DFT results

calcite-type AlBO3 (R-3c) | MS2 | calculated band gap 6.5 eV
HfTiBC (Pmc2$_1$, no. 26), periodic 1/1 multilayer | DFT-PBE | calculated band gap 0.0 eV